Within r²SCAN, Zn3(AsO4)2·4H2O (P-1) (at T = 300 K) is found to have a lattice thermal conductivity within one 100 nm grain (a) of 2.0 W/(m K), a lattice thermal conductivity within one 100 nm grain (b) of 2.9 W/(m K) and a lattice thermal conductivity within one 100 nm grain (c) of 2.4 W/(m K).

Within r²SCAN, Cd3(BO3)2 (Pnnm) is found to have a rms displacement at 298 K (O, a) of 0.082 Å, a rms displacement at 298 K (O, b) of 0.099 Å and a rms displacement at 298 K (O, c) of 0.089 Å.

P-type carriers in CdC4N2H4Cl2 (C2/m) was studied in r²SCAN + spin-orbit coupling, where its Seebeck coefficient at 600 K (doping 1e+18 per cm³) equals 747 μV/K, its Seebeck coefficient at 600 K (doping 1e+19 per cm³) equals 549 μV/K, its Seebeck coefficient at 600 K (doping 1e+20 per cm³) equals 353 μV/K and its Seebeck coefficient at 600 K (doping 1e+21 per cm³) equals 174 μV/K.

Within r²SCAN+U, YMnGaO5 (Pbam) is found to have a mean phonon frequency (Y) of 190 cm-1, a mean phonon frequency (Mn) of 359 cm-1, a mean phonon frequency (Ga) of 247 cm-1 and a mean phonon frequency (O) of 471 cm-1.

ZnCdO2 (P-4m2) was studied in r²SCAN, where its mean phonon frequency (Cd) equals 122 cm-1, its mean phonon frequency (Zn) equals 176 cm-1 and its mean phonon frequency (O) equals 419 cm-1.

Within r²SCAN + spin-orbit coupling, Cu2HgSnSe2S2 (C2) (remark: The undoped crystal's own electrons and holes change the coefficient by 10 μV/K or more up to 10¹⁹ per cm³ at 300 K, up to 10²⁰ at 600 K and up to 10²⁰ at 900 K, and the second set's often at heavier doping and lower temperature too. Those values, of which some even have their sign reversed, hang on the gap, and on giving electrons and holes the same relaxation time. r2SCAN can close a real gap. HSE06 gives these bands a gap of 0.49 eV) is found to have a undoped Seebeck coefficient (third, 300 K) of -63 μV/K, a undoped Seebeck coefficient (third, 600 K) of -45 μV/K and a undoped Seebeck coefficient (third, 900 K) of -49 μV/K.

Within HSE06 + spin-orbit coupling, n-type carriers in CuAg2AsSe4 (I-4) is found to have a Seebeck coefficient at 900 K (doping 1e+18 per cm³) of -175 μV/K, a Seebeck coefficient at 900 K (doping 1e+19 per cm³) of -254 μV/K, a Seebeck coefficient at 900 K (doping 1e+20 per cm³) of -170 μV/K and a Seebeck coefficient at 900 K (doping 1e+21 per cm³) of -83 μV/K.

Within r²SCAN, Ba5Re3O15Cl (P63cm) is found to have a mean phonon frequency (Ba) of 96 cm-1, a mean phonon frequency (Re) of 202 cm-1, a mean phonon frequency (O) of 440 cm-1 and a mean phonon frequency (Cl) of 108 cm-1.

Within HSE06 + spin-orbit coupling, n-type carriers in AgLa3SiS7 (P6_3) is found to have a Seebeck coefficient at 900 K (doping 1e+18 per cm³) of -645 μV/K, a Seebeck coefficient at 900 K (doping 1e+19 per cm³) of -447 μV/K, a Seebeck coefficient at 900 K (doping 1e+20 per cm³) of -248 μV/K and a Seebeck coefficient at 900 K (doping 1e+21 per cm³) of -50 μV/K.

Within r²SCAN+rVV10, ZnS2O6F2 (P-3) is found to have an isochoric specific heat at 298 K of 0.682 J/(g K).

Within HSE06 + spin-orbit coupling, holes in SrTa2O3(PO4)2 (R-3m) is found to have a Seebeck coefficient at 300 K (doping 1e+18 per cm³) of 746 μV/K, a Seebeck coefficient at 300 K (doping 1e+19 per cm³) of 548 μV/K, a Seebeck coefficient at 300 K (doping 1e+20 per cm³) of 350 μV/K and a Seebeck coefficient at 300 K (doping 1e+21 per cm³) of 152 μV/K.

Within r²SCAN, barium zinc pyrovanadate (BaZnV2O7) (P2_1/c) is found to have a static dielectric constant of 12.

Within r²SCAN, Cr2ZnBaO8 (R-3) (at T = 300 K) is found to have a lattice thermal conductivity of 1.9 W/(m K), an isotopically pure lattice thermal conductivity of 1.9 W/(m K), a lattice thermal conductivity in 100 nm grains of 1.6 W/(m K), a lattice thermal diffusivity of 0.82 mm²/s, an isochoric heat capacity of 2.30 MJ/(m³ K) and a heat capacity weighted anharmonic linewidth percent of frequency of 3.6.

RbTbSe2 (R-3m) (at 300 K) was studied in r²SCAN+rVV10, where its lattice thermal conductivity (a) equals 3.9 W/(m K), its lattice thermal conductivity (b) equals 3.9 W/(m K) and its lattice thermal conductivity (c) equals 2.3 W/(m K).

Mn(SeO3)2 (P21/c) was studied in r²SCAN+U, where its volume equals 14 Å³/atom.

double perovskite cesium sodium iron chloride (Fm-3m) was studied in r²SCAN+U+rVV10, where its rms displacement along one axis at 298 K (Cs) equals 0.143 Å, its rms displacement along one axis at 298 K (Na) equals 0.132 Å, its rms displacement along one axis at 298 K (Fe) equals 0.107 Å and its rms displacement along one axis at 298 K (Cl) equals 0.142 Å.